Calculations on a Zn atom (bonded to 4 O; 3.70 Å from the defect) at an O vacancy (charge 0; the missing O was bonded to 1 In and 3 Zn; nearest metals Zn at 1.8 Å, Zn at 1.9 Å, In at 2.2 Å, Zn at 2.8 Å and Zn at 3.4 Å) in indium zinc oxide (amorphous, 1 In per 3 Zn) with HSE06 on r²SCAN geometries (remark: such values missed their lab check; a learned potential made the glass) yield a ⁶⁷Zn quadrupole coupling constant (C_Q) of 22.9 MHz.

With LAK on r²SCAN geometries, we obtain for a Zn atom (bonded to 4 O; 3.22 Å from the defect) at an O vacancy with one H 3.1 Å away (charge -1; as H on metal; the missing O was bonded to 1 In, 1 Ga and 2 Zn; the metals nearest to the vacant site are In at 1.7 Å, In at 2.1 Å, Zn at 2.2 Å, Ga at 2.7 Å and Zn at 3.2 Å) in amorphous In-Ga-Zn oxide (In:Ga:Zn = 1:1:2) (remark: such values missed their lab check; a learned potential made the glass; metals trap two of the electrons, and in HSE06 such forms are almost never as stable as charge +1; includes a lasting rearrangement of the glass) a ⁶⁷Zn quadrupole coupling constant (C_Q) of 14.1 MHz.

Calculations on a Zn atom (bonded to 4 O; 2.59 Å from the defect) at interstitial H (charge -1; as H on metal; nearest metals Ga at 1.7 Å, Zn at 1.9 Å, Zn at 2.6 Å, Ga at 3.1 Å and Ga at 3.3 Å) in amorphous In-Ga-Zn-O (In:Ga:Zn = 1:4:1) with LAK on r²SCAN geometries (remark: such values missed their lab check; a learned potential made the glass; usually not the lowest form at this charge) yield a ⁶⁷Zn quadrupole coupling constant (C_Q) of 20.4 MHz.

With r2SCAN, we obtain for a Zn atom (bonded to 5 O; 3.56 Å from the defect) at interstitial H (charge -1; as H on metal; nearest metals Zn at 1.6 Å, Zn at 1.9 Å, In at 2.2 Å, Zn at 3.0 Å and In at 3.4 Å) in amorphous In-Zn oxide (In:Zn = 1:2) (remark: such values missed their lab check; a learned potential made the glass; usually not the lowest form at this charge) a ⁶⁷Zn quadrupole coupling constant (C_Q) of -10.5 MHz and an EFG tensor asymmetry of 0.59.

With HSE06 on r²SCAN geometries, we obtain for a Zn atom (bonded to 4 O at 1.92 to 2.01 Å) in amorphous In-Ga-Zn-O (In:Ga:Zn = 1:3:2) (no defects, quench #8) (remark: such values missed their lab check; a learned potential made the glass) a ⁶⁷Zn quadrupole coupling constant (C_Q) of 8.3 MHz.

Calculations on a Zn atom (bonded to 5 O; 3.50 Å from the defect) at interstitial H (charge -1; as H on metal; nearest metals Ga at 1.6 Å, Ga at 2.3 Å, Ga at 2.5 Å, Ga at 2.7 Å and Ga at 3.0 Å) in amorphous In-Ga-Zn-O (In:Ga:Zn = 2:3:1) with HSE06 on r²SCAN geometries (remark: such values missed their lab check; a learned potential made the glass; usually not the lowest form at this charge) yield a ⁶⁷Zn quadrupole coupling constant (C_Q) of -24.8 MHz.

With LAK on r²SCAN geometries, we obtain for a Zn atom (bonded to 4 O; 3.27 Å from the defect) at an O vacancy holding one H (charge -1; as H on metal; the missing O was bonded to 1 Ga and 3 Zn; nearest metals Zn at 1.7 Å, Ga at 1.8 Å, Zn at 2.1 Å, Zn at 2.1 Å and Ga at 3.4 Å) in amorphous In-Ga-Zn-O (In:Ga:Zn = 1:3:6) (remark: such values missed their lab check; a learned potential made the glass; it may ionize in a larger cell; metals trap two of the electrons, and in HSE06 such forms are almost never as stable as charge +1) a ⁶⁷Zn quadrupole coupling constant (C_Q) of -18.3 MHz.

With LAK on r²SCAN geometries, we obtain for a Zn atom (bonded to 3 O and 1 H; to 4 O without the defect; 1.94 Å from the defect) at an O vacancy holding one H (charge -1; as H on metal; the missing O was bonded to 1 Ga and 3 Zn; nearest metals Ga at 1.8 Å, Zn at 2.1 Å, Zn at 2.2 Å, Zn at 2.8 Å and Zn at 3.2 Å) in amorphous Ga-Zn oxide (Ga:Zn = 1:2) (remark: such values missed their lab check; a learned potential made the glass; metals trap two of the electrons, and in HSE06 such forms are almost never as stable as charge +1) a ⁶⁷Zn quadrupole coupling constant (C_Q) of 37.9 MHz.

Calculations on a Zn atom (bonded to 4 O at 1.89 to 2.02 Å) in gallium zinc oxide (amorphous, 1 Ga per 1 Zn) (no defects, quench #6) with r2SCAN (remark: such values missed their lab check; a learned potential made the glass) yield a ⁶⁷Zn quadrupole coupling constant (C_Q) of 20.1 MHz and an EFG tensor asymmetry of 0.49.

Calculations on a Zn atom (bonded to 4 O; 3.69 Å from the defect) at an O vacancy holding one H (charge -1; as H on metal; the missing O was bonded to 3 In; nearest metals In at 1.8 Å, In at 2.0 Å, In at 3.0 Å, In at 3.5 Å and Zn at 3.5 Å) in indium zinc oxide (amorphous, 2 In per 1 Zn) with r2SCAN (remark: such values missed their lab check; a learned potential made the glass; it may ionize in a larger cell; metals trap two of the electrons, and in HSE06 such forms are almost never as stable as charge +1; includes a lasting rearrangement of the glass) yield a ⁶⁷Zn quadrupole coupling constant (C_Q) of -29.1 MHz and an EFG tensor asymmetry of 0.67.

Calculations on a Zn atom (neighbours O at 1.91, 1.92 and 2.09 Å; H at 1.67 Å; nearest metal Zn at 2.69 Å; 1.67 Å from the defect) at interstitial H (charge -1; as H on metal; nearest metals Zn at 1.7 Å, Zn at 1.7 Å, Zn at 2.5 Å, Zn at 2.7 Å and In at 3.0 Å) in amorphous In-Ga-Zn-O (In:Ga:Zn = 2:1:3) with LAK on r²SCAN geometries (remark: such values missed their lab check; a learned potential made the glass; usually not the lowest form at this charge; includes a lasting rearrangement of the glass; the sign means little, as η is near 1) yield a ⁶⁷Zn quadrupole coupling constant (C_Q) of -25.0 MHz and an EFG tensor asymmetry of 0.96.

With HSE06 on r²SCAN geometries, we obtain for a Zn atom (bonded to 3 O and 1 H; to 4 O without the defect; 1.77 Å from the defect) at an O vacancy holding one H (charge +1; as H on metal; the missing O was bonded to 1 In, 1 Ga and 1 Zn; nearest metals Ga at 1.9 Å, Zn at 2.2 Å, Zn at 2.7 Å, In at 3.0 Å and Ga at 3.7 Å) in amorphous In-Ga-Zn-O (In:Ga:Zn = 2:1:2) (remark: such values missed their lab check; a learned potential made the glass; the sign means little, as η is near 1) a ⁶⁷Zn quadrupole coupling constant (C_Q) of 21.9 MHz.

Calculations on a Zn atom (bonded to 4 O at 1.95 to 2.11 Å) in amorphous In-Zn oxide (In:Zn = 1:5) (defect-free, quenched sample 4) with r2SCAN (remark: such values missed their lab check; a learned potential made the glass) yield a ⁶⁷Zn quadrupole coupling constant (C_Q) of 29.4 MHz and an EFG tensor asymmetry of 0.64.

Calculations on a Zn atom (bonded to 5 O; 3.13 Å from the defect) at an O vacancy holding one H (charge -1; as H on metal; the missing O was bonded to 1 In, 1 Ga and 1 Zn; nearest metals Zn at 1.5 Å, In at 2.1 Å, Ga at 2.5 Å, Zn at 3.3 Å and Zn at 3.4 Å) in amorphous In-Ga-Zn-O (In:Ga:Zn = 5:1:3) with HSE06 on r²SCAN geometries (remark: such values missed their lab check; a learned potential made the glass; it may ionize in a larger cell; metals trap two of the electrons, and in HSE06 such forms are almost never as stable as charge +1) yield a ⁶⁷Zn quadrupole coupling constant (C_Q) of 20.1 MHz.

Calculations on a Zn atom (bonded to 4 O; 3.24 Å from the defect) at interstitial H (charge -1; as H on metal; nearest metals In at 1.8 Å, In at 2.1 Å, Zn at 2.2 Å, Zn at 2.4 Å and Zn at 3.2 Å) in amorphous In-Ga-Zn oxide (In:Ga:Zn = 1:1:4) with HSE06 on r²SCAN geometries (remark: such values missed their lab check; a learned potential made the glass; usually not the lowest form at this charge) yield a ⁶⁷Zn quadrupole coupling constant (C_Q) of -18.0 MHz.

Calculations on a Zn atom (bonded to 4 O; 3.50 Å from the defect) at an O vacancy holding two H (charge +2; as one H on metal and a hydroxyl; the missing O was bonded to 4 Zn; nearest metals Zn at 1.9 Å, Zn at 2.0 Å, Zn at 2.4 Å, Zn at 2.7 Å and Zn at 3.5 Å) in gallium zinc oxide (amorphous, 1 Ga per 5 Zn) with r2SCAN (remark: such values missed their lab check; a learned potential made the glass; the sign means little, as η is near 1) yield a ⁶⁷Zn quadrupole coupling constant (C_Q) of -13.9 MHz and an EFG tensor asymmetry of 0.91.

Calculations on a Zn atom (bonded to 5 O at 1.92 to 2.32 Å) in amorphous In-Ga-Zn-O (In:Ga:Zn = 3:2:1) (no defects, quench #4) with r2SCAN (remark: such values missed their lab check; a learned potential made the glass) yield a ⁶⁷Zn quadrupole coupling constant (C_Q) of -11.2 MHz and an EFG tensor asymmetry of 0.82.

Calculations on a Zn atom (bonded to 4 O at 1.98 to 2.02 Å) in amorphous Ga-Zn oxide (Ga:Zn = 2:1) (defect-free, quenched sample 7) with r2SCAN (remark: such values missed their lab check; a learned potential made the glass) yield a ⁶⁷Zn quadrupole coupling constant (C_Q) of 11.5 MHz and an EFG tensor asymmetry of 0.48.

With LAK on r²SCAN geometries, we obtain for a Zn atom (bonded to 5 O; 2.58 Å from the defect) at interstitial H (charge -1; as a hydroxyl; nearest metals Ga at 2.5 Å, Ga at 2.5 Å, Ga at 2.5 Å, Zn at 2.6 Å and Ga at 3.2 Å) in amorphous Ga-Zn oxide (Ga:Zn = 5:1) (remark: such values missed their lab check; a learned potential made the glass; metals trap two of the electrons) a ⁶⁷Zn quadrupole coupling constant (C_Q) of -18.6 MHz.

With HSE06 on r²SCAN geometries, we obtain for a Zn atom (bonded to 4 O; 1.83 Å from the defect) at an O vacancy (charge +2; the missing O was bonded to 1 In, 1 Ga and 1 Zn; nearest metals Zn at 1.8 Å, Ga at 2.0 Å, In at 2.6 Å, In at 3.3 Å and In at 3.4 Å) in amorphous In-Ga-Zn-O (In:Ga:Zn = 3:1:2) (remark: such values missed their lab check; a learned potential made the glass; the structure isn't a minimum in HSE06) a ⁶⁷Zn quadrupole coupling constant (C_Q) of 14.2 MHz.

Calculations on a Zn atom (bonded to 4 O at 1.98 to 2.08 Å) in indium zinc oxide (amorphous, 1 In per 1 Zn) (no defects, quench #5) with HSE06 on r²SCAN geometries (remark: such values missed their lab check; a learned potential made the glass; the sign means little, as η is near 1) yield a ⁶⁷Zn quadrupole coupling constant (C_Q) of -16.1 MHz.